Task: estimate the DFT-HSE06 result for GeInSe3(0001) in P-31m (top layer 3 Se, then Ge, from the bulk band edges).
Answer: electron affinity 4.83 eV